Computed values

Task: estimate the DFT (LDA) result for tetragonal InPS4 (space group #82).
Answer: energy of formation -0.47 eV/atom